We ran LDA (VWN) on Hf3Fe (Cmcm) and found that its density of states within about 0.2 eV of the Fermi level is 1.115 states/eV per atom.
When LaLi5 (F-43m) is calculated with r²SCAN+SOC (remark: doubtful: the average over energy may be far from the value at the Fermi level itself, and can even change the other way), the density of states within about 0.2 eV of the Fermi level is 0.575 states/eV per atom.
When Pd4OsSc5 (P4/mmm, tetragonal) is calculated with r²SCAN+SOC, the density of states within about 0.2 eV of the Fermi level is 0.485 states/eV per atom.
When 4H hexagonal Ag is calculated with PBEsol, the density of states within about 0.2 eV of the Fermi level is 0.271 states/eV per atom and the mean Fermi velocity is 13.68 10⁵ m/s.